According to LDA, AuGaO2 in P6_3/mmc, #194 has a DOS within ~0.2 eV of E_F of 0.092 states/eV per atom.
At the LDA (VWN) level, Ta4AuC2As in P-6m2, #187 ((0001)-plane biaxial strain: +1.6%) shows a DOS within ~0.2 eV of E_F of 0.320 states/eV per atom.
At the PBEsol+SOC level, Ni3SbI3 in Pm, #6 (using the Zn3SbI3 cell parameters) shows a DOS within ~0.2 eV of E_F of 1.365 states/eV per atom, a maximum local spin moment of 0.674 μ_B and a maximum magnitude of the site-projected orbital moment of 0.082 μ_B.
At the TASK level, BaScTi2O6 in P4/mmm, #123 (using the BaLaTi2O6 cell parameters) shows a DOS within ~0.2 eV of E_F of 0.470 states/eV per atom.
According to PBEsol, YSc4Ru5 in P4/mmm, #123 (remark: doubtful) has a DOS within ~0.2 eV of E_F of 0.981 states/eV per atom.
At the HSEsol level, SrHgIn3 in I4mm (on the lattice of SrCuIn3) shows a DOS within ~0.2 eV of E_F of 0.210 states/eV per atom.
At the revTPSS level, MgPtGa in I4mm, #107 shows a DOS within ~0.2 eV of E_F of 0.265 states/eV per atom and a Fermi velocity averaged over the Fermi surface of 8.496 10⁵ m/s.
According to PBEsol, Ba2Ag6In in P-3m1 has a DOS within ~0.2 eV of E_F of 0.472 states/eV per atom.
According to r²SCAN, Mo4Au in Fmmm, #69 has a DOS within ~0.2 eV of E_F of 0.595 states/eV per atom.
At the optPBE-vdW level, CaZnSi in P6_3/mmc, #194 ((0001)-plane biaxial strain: -0.75%) shows a DOS within ~0.2 eV of E_F of 0.248 states/eV per atom, an E_strained − E_unstrained of 1.363 meV atom⁻¹ and an average in-plane stress (σ_xx + σ_yy)/2 (tensile > 0) of -1.146 GPa.
At the r²SCAN level, ZnCuHf2O6 in R3 shows a DOS within ~0.2 eV of E_F of 0.444 states/eV per atom, a spin polarisation near the Fermi level of -100 % and a maximum local spin moment of 0.669 μ_B.
At the r²SCAN+SOC level, CrMoB2 in Amm2, #38 shows a DOS within ~0.2 eV of E_F of 0.530 states/eV per atom.
At the MVS level, WMo2Co in R-3m, #166 shows a DOS within ~0.2 eV of E_F of 0.812 states/eV per atom, a Fermi velocity averaged over the Fermi surface of 4.709 10⁵ m/s, a spin polarisation near the Fermi level of -5.44 % and a maximum local spin moment of 1.743 μ_B.
According to HISS, Hf2V2C3N in R-3m, #166 has a DOS within ~0.2 eV of E_F of 0.144 states/eV per atom.
According to HSE06, Nb6Pd3Au in Amm2, #38 (remark: doubtful) has a DOS within ~0.2 eV of E_F of 0.579 states/eV per atom.
According to WC, Zr2Sn in I4/mcm, #140 has a DOS within ~0.2 eV of E_F of 0.545 states/eV per atom.